1. SiC [#36], ε_biaxial = -1%, strain plane (10-10): PBEsol unit-cell edge length a 3.053 Å, unit-cell parameter b 5.362 Å, c 9.993 Å
2. AgLi2P(0001) [#194], 11.5 Å thin film: PBEsol electronic density of states near the Fermi level (within about 0.2 eV) 0.079 states/eV per atom
3. yellow TlI, nanosheet, N = 4 layers: rev-vdW-DF2 cleaving energy 0.3 J/m²
4. Nb2YLaO8 [#5], substitutional phosphorus on the oxygen site (site 2 of 4), 12.5% P doping: PBEsol unit-cell edge length a 7.481 Å, unit-cell parameter b 11.88 Å, c 5.221 Å, mean dopant–nearest-neighbour distance 2.506 Å, ΔV/V (per-atom volumes) 12.16 %